crystal  space group  system  method  remark  result
SiO2  -  recoiling O atom, α-quartz structure, bonded to 2 Si, 180-atom cell at 0 K, kicked along [-0.02 0.02 0.01 -1], 43° from pointing at a bonded neighbour, on a line that passes 1.1 Å from the Si atom 1.2 Å ahead, one trajectory after a recoil of 22.6 eV  r2SCAN meta-GGA  not checked against measurements  potential energy over the perfect crystal's (at the trajectory's highest frame) 17.95 eV
Ge (germanium)  Fd$\bar{3}$m  germanium recoil atom, bonded to 4 Ge, 144-atom cell at 0 K, kicked about 3° off [110], 37° from pointing at a bonded neighbour, on a line that passes 0.2 Å from the Ge atom 4.0 Å ahead, one trajectory after a recoil of 32.6 eV  r2SCAN molecular dynamics  -  potential energy over the perfect crystal's (at 666.6 fs) 14.86 eV; potential energy over the perfect crystal's (at 1000.85 fs) 11.76 eV; potential energy over the perfect crystal's (at 1495.85 fs) 8.96 eV
AlN (aluminium nitride)  P6$_3$mc  nitrogen recoil atom, wurtzite structure, bonded to 4 Al, 192-atom cell at 0 K, kicked about 3° off [10-10], 59° from pointing at a bonded neighbour, on a line that passes 0.5 Å from the Al atom 3.6 Å ahead, one trajectory after a recoil of 15.7 eV  r2SCAN molecular dynamics  -  potential energy over the perfect crystal's (at 27.25 fs) 12.44 eV; potential energy over the perfect crystal's (at 39.06 fs) 13.24 eV; potential energy over the perfect crystal's (at 58.83 fs) 11.44 eV; potential energy over the perfect crystal's (at 88.91 fs) 12.08 eV; potential energy over the perfect crystal's (at 132.01 fs) 12.14 eV; potential energy over the perfect crystal's (at 196.1 fs) 12.15 eV
Al2O3  -  recoiling Al atom, corundum structure, bonded to 6 O, 190-atom cell at 0 K, kicked along [0.05 0.95 -1 -0.04], 38° from pointing at a bonded neighbour, on a line that passes 0.8 Å from the O atom 4.3 Å ahead, one trajectory after a recoil of 17.2 eV  HSE06 on r2SCAN geometries  not checked against measurements  potential energy over the perfect crystal's (at the trajectory's highest frame) 12.04 eV
MoS$_2$ (moly disulfide)  -  molybdenum recoil atom, 2H polytype, bonded to 6 S, 150-atom cell at 0 K, at r2SCAN+rVV10's lattice, kicked about 3° off the line of one of its bonds, towards that neighbour, 3° from pointing at a bonded neighbour, 130° from the c axis, on a line that passes 0.1 Å from the S atom 2.4 Å ahead, one trajectory after a recoil of 17.2 eV  PBEsol on r2SCAN geometries  not checked against measurements  potential energy over the perfect crystal's (at the trajectory's highest frame) 14.01 eV
SiC (carborundum)  P6$_3$mc  carbon recoil atom, 4H polytype, on one of the polytype's inequivalent sites, bonded to 4 Si, 192-atom cell at 0 K, kicked along [-0.03 -0.97 1 0.8], 57° from pointing at a bonded neighbour, on a line that passes 1.6 Å from the Si atom 4.1 Å ahead, one trajectory after a recoil of 22.6 eV  PBEsol on r2SCAN geometries  not checked against measurements  potential energy over the perfect crystal's (at the trajectory's highest frame) 18.20 eV
Si (elemental silicon)  Fd$\bar{3}$m  silicon recoil atom, bonded to 4 Si, 144-atom cell at 0 K, kicked along [-1 -0.32 -0.49], 54° from pointing at a bonded neighbour, on a line that passes 0.6 Å from the Si atom 4.5 Å ahead, one trajectory after a recoil of 15.7 eV  r2SCAN meta-GGA  not checked against measurements  potential energy over the perfect crystal's (at the trajectory's highest frame) 13.79 eV
GaN (gallium mononitride)  P6$_3$mc  gallium recoil atom, wurtzite structure, bonded to 4 N, 192-atom cell at 0 K, kicked about 3° off the line of one of its bonds, away from that neighbour, 67° from pointing at a bonded neighbour, 72° from the c axis, on a line that passes 1.3 Å from the Ga atom 4.3 Å ahead, one trajectory after a recoil of 24.8 eV  r2SCAN molecular dynamics  -  potential energy over the perfect crystal's (at 57.14 fs) 16.29 eV; potential energy over the perfect crystal's (at 88.72 fs) 19.56 eV; potential energy over the perfect crystal's (at 130.83 fs) 19.28 eV; potential energy over the perfect crystal's (at 193.98 fs) 17.84 eV; potential energy over the perfect crystal's (at 292.22 fs) 16.13 eV; potential energy over the perfect crystal's (at 436.08 fs) 15.84 eV